BeMn₃Nb₂ (R3̄m, rhombohedral) / PBEsol with the coupling to phonons / linear specific heat coefficient: 21.88 mJ/(mol K²)
CoPd₂Te₂ (Ibam, orthorhombic) / PBEsol with the coupling to phonons / linear specific heat coefficient: 4.84 mJ/(mol K²)
calcium nickel nitride (P4₂/mmc, tetragonal) / PBEsol with the coupling to phonons / linear specific heat coefficient: 3.28 mJ/(mol K²)